DFT results

formula & case & functional & effective coordination number (ECN) of Mg & mean Mg bond length [angstrom] & effective coordination number (ECN) of O & mean O bond length [angstrom] \\
\hline
centrosymmetric orthorhombic (Pbcn) Hf0.5Zr0.5O2 with Mg dopants on 6.25% and Ta dopants on 12.5% of the metal sites & zero stress, one Hf13Zr13Ta4Mg2O64 special quasirandom structure (SQS) & r2SCAN+rVV10 & 5.9 & 2.096 & 2.8 & 2.068 \\